{"compound": "CsFeF3", "space_group": "#15", "method": "r²SCAN+U", "bulk modulus [GPa]": 57}